Simulation summary

| Formula | Space group | Method | Average volume per atom [Å^3/atom] |
|---|---|---|---|
| GaScIn2N4 | Cmmm, No. 65 | PBEsol | 11 |
| BaO | P63/m | PBEsol+D3(BJ) | 30 |